We ran DFT (PBEsol) on HfNbCSi in R3m and found that its N(E) within ~0.2 eV of E$_{F}$ is 0.646 states/eV per atom and its avg. Fermi velocity v$_{F}$ is 3.766 10⁵ m/s. When GeSn$_{4}$C in Cm, monoclinic is calculated with DFT (PBEsol), the N(E) within ~0.2 eV of E$_{F}$ is 0.147 states/eV per atom.